Computed values

Task: estimate the transition-state theory with Eckart tunneling on PW6B95-D3(BJ)//ωB97X-D3(BJ) result for the formation of CoH(CH2CHCH2)(OH)(CO)2 from Co(CH2CHCH2)(CO)2 and H2O by gas-phase oxidative addition (remark: the same calculation in ωB97M-V missed its lab check on rates; may be far slower at low pressure).
Answer: log10 of the high-pressure-limit rate constant (cm³ molecule⁻¹ s⁻¹) at 100 °C -36.0, log10 of the high-pressure-limit rate constant (cm³ molecule⁻¹ s⁻¹) at 200 °C -31.3, log10 of the high-pressure-limit rate constant (cm³ molecule⁻¹ s⁻¹) at 300 °C -28.1 and log10 of the high-pressure-limit rate constant (cm³ molecule⁻¹ s⁻¹) at 400 °C -25.9

Q: What does transition-state theory with Eckart tunneling on ωB97M-V//ωB97X-D3(BJ) give for the gas-phase reaction Al(CH3CH(CH3)O)(CH3)2 + SiF(OH)(OSiH3)2 → Al(OSiF(OSiH3)2)(CH3CH(CH3)O)(CH3) + CH4 (second reactant: a molecular model of a silanol beside a fluoride; surface modeled: silica) (remark: not checked against measurements; overstated, as the saddle lies below the reactants)?
A: The log10 of the high-pressure-limit rate constant (cm³ molecule⁻¹ s⁻¹) at 100 °C is -14.3, the log10 of the high-pressure-limit rate constant (cm³ molecule⁻¹ s⁻¹) at 200 °C is -15.2, the log10 of the high-pressure-limit rate constant (cm³ molecule⁻¹ s⁻¹) at 300 °C is -15.7 and the log10 of the high-pressure-limit rate constant (cm³ molecule⁻¹ s⁻¹) at 400 °C is -16.0.

Task: estimate the transition-state theory with Eckart tunneling on ωB97M-V//ωB97X-D3(BJ) result for the reaction Ta(N(CH3)2)5(g) + SiH4(g) → Ta(N(CH3)2)4(SiH3)(g) + HN(CH3)2(g) (remark: not checked against measurements).
Answer: log10 of the high-pressure-limit rate constant (cm³ molecule⁻¹ s⁻¹) at 100 °C -31.4, log10 of the high-pressure-limit rate constant (cm³ molecule⁻¹ s⁻¹) at 200 °C -27.7, log10 of the high-pressure-limit rate constant (cm³ molecule⁻¹ s⁻¹) at 300 °C -25.2 and log10 of the high-pressure-limit rate constant (cm³ molecule⁻¹ s⁻¹) at 400 °C -23.5

Task: estimate the transition-state theory with Eckart tunneling on r2SCAN-D4//ωB97X-D3(BJ) result for the gas-phase reaction Ru(cyclo[CHCHCHCHN])(EtCp) + SiH(NH2)3 → RuH(cyclo[CHCHCHCHN]) + Si(NH2)3(cyclo[C(CH2CH3)CHCHCHCH]) (second reactant: a molecular model of a hydride on nitride; surface modeled: silicon nitride) (remark: not checked against measurements; in ωB97M-V at 300 °C it's limited by the products' separation, so only an upper bound; another of the model's groups binds in the highest saddle, which may lie too low).
Answer: log10 of the high-pressure-limit rate constant (cm³ molecule⁻¹ s⁻¹) at 100 °C -56.5, log10 of the high-pressure-limit rate constant (cm³ molecule⁻¹ s⁻¹) at 200 °C -46.2, log10 of the high-pressure-limit rate constant (cm³ molecule⁻¹ s⁻¹) at 300 °C -39.5 and log10 of the high-pressure-limit rate constant (cm³ molecule⁻¹ s⁻¹) at 400 °C -34.8